Calculated properties

At the HSE06 level, monoclinic Rb3BAs2 (C2/c, #15) ([001]–[010] shear strain: +1.8%) shows a calculated band gap of 2.03 eV. At the HSE06 level, Co2GaAl (P4/mmm) shows a calculated band gap of 0.00 eV.